DFT results

rVV10 predicts that an isolated sheet of monoclinic In₂Ga₂Se₅Te [Cm, #8] (2L) has a cleavage energy of 0.3 J/m2. MACE-MPA-0+D3(BJ) (machine-learned potential) gives an isolated sheet of rhombohedral PbZnTe₂ [R3m, #160] (1-layer) a cleavage energy of 0.3 J/m2.